MnMoS4 (P2/m, monoclinic)
functional: r²SCAN
remark: doubtful: it includes the strain energy of another functional's geometry
energy of mixing from MnS2 and MoS2 in the R-3m structure: 56.37 meV/atom